First-principles data

HSE06 predicts that tetragonal P42/nmc Hf<sub>0.25</sub>Zr<sub>0.75</sub>O<sub>2</sub> with Sc substituting 6.25% of the cation sites and charge-compensating vacancies on 1.56% of the O sites (zero pressure, one Zr<sub>23</sub>Hf<sub>7</sub>Sc<sub>2</sub>O<sub>63</sub> SQS) (remark: not checked against measurements) has a shortest edge of the pseudocubic cell of 5.069 Å, a middle edge of the pseudocubic cell of 5.069 Å and a longest edge of the pseudocubic cell of 5.172 Å.
PBEsol gives monoclinic (P21/c) Hf0.5Zr0.5O2 with Y on 6.25% of the cation sites, Ga on 6.25% of the cation sites and compensating vacancies on 3.12% of the O sites (stress-free, one quasi-random Hf14Zr14Y2Ga2O62 cell) (remark: not checked against measurements) a shortest edge of the pseudocubic cell of 5.135 Å, a middle edge of the pseudocubic cell of 5.174 Å and a longest edge of the pseudocubic cell of 5.297 Å.